Within PBEsol, trigonal Cu2GeSnY2 (P3m1) is found to have a longitudinal acoustic velocity (polycrystalline average) of 4.959 km s⁻¹, a transverse acoustic velocity v_T in polycrystalline form of 2.917 km s⁻¹ and a Debye temperature (elastic) of 357.4 K.

Within PET-OMat-S (machine-learned potential), HfNiCuIn (F-43m) is found to have a longitudinal acoustic velocity (polycrystalline average) of 4.282 km s⁻¹, a transverse acoustic velocity v_T in polycrystalline form of 2.156 km s⁻¹ and a Debye temperature (elastic) of 286.8 K.

Within r2SCAN, monoclinic HfIn5Pt4 (C2/m) is found to have a longitudinal acoustic velocity (polycrystalline average) of 3.937 km s⁻¹, a transverse acoustic velocity v_T in polycrystalline form of 1.958 km s⁻¹ and a Debye temperature (elastic) of 240.0 K.

triclinic Bi5O12SbW (P1) was studied in PBEsol, where its longitudinal acoustic velocity (polycrystalline average) equals 3.620 km s⁻¹, its transverse acoustic velocity v_T in polycrystalline form equals 1.797 km s⁻¹ and its Debye temperature (elastic) equals 243.3 K.

Within PET-OMat-S (machine-learned potential), cubic AlIrRuTi (F-43m) is found to have a longitudinal acoustic velocity (polycrystalline average) of 5.916 km s⁻¹, a transverse acoustic velocity v_T in polycrystalline form of 3.349 km s⁻¹ and a Debye temperature (elastic) of 458.3 K.

Within r2SCAN, Cu2MnZrTe4 (Fmm2) is found to have a longitudinal acoustic velocity (polycrystalline average) of 3.427 km s⁻¹, a transverse acoustic velocity v_T in polycrystalline form of 1.440 km s⁻¹ and a Debye temperature (elastic) of 157.0 K.

HfIrCu4 (F-43m) was studied in PET-OMat-S (machine-learned potential), where its longitudinal acoustic velocity (polycrystalline average) equals 4.599 km s⁻¹, its transverse acoustic velocity v_T in polycrystalline form equals 2.344 km s⁻¹ and its Debye temperature (elastic) equals 329.4 K.

monoclinic BiNa2SeTe3Y (Pm) was studied in PBEsol, where its longitudinal acoustic velocity (polycrystalline average) equals 3.197 km s⁻¹, its transverse acoustic velocity v_T in polycrystalline form equals 1.830 km s⁻¹ and its Debye temperature (elastic) equals 194.8 K.

PbCd5Te3S3 (P1) was studied in PBEsol, where its longitudinal acoustic velocity (polycrystalline average) equals 3.240 km s⁻¹, its transverse acoustic velocity v_T in polycrystalline form equals 1.442 km s⁻¹ and its Debye temperature (elastic) equals 155.6 K.

Within rigid-ion Morse (force field), Zn4SnGeO8 (F-43m) is found to have a longitudinal acoustic velocity (polycrystalline average) of 6.149 km s⁻¹, a transverse acoustic velocity v_T in polycrystalline form of 3.109 km s⁻¹ and a Debye temperature (elastic) of 470.9 K.

Within PET-OMat-S (machine-learned potential), cubic FeMnSnTa (F-43m) is found to have a longitudinal acoustic velocity (polycrystalline average) of 5.597 km s⁻¹, a transverse acoustic velocity v_T in polycrystalline form of 3.117 km s⁻¹ and a Debye temperature (elastic) of 424.3 K.

monoclinic Cd5MgTe7Zn (Cm) was studied in r2SCAN, where its longitudinal acoustic velocity (polycrystalline average) equals 3.364 km s⁻¹, its transverse acoustic velocity v_T in polycrystalline form equals 1.674 km s⁻¹ and its Debye temperature (elastic) equals 172.6 K.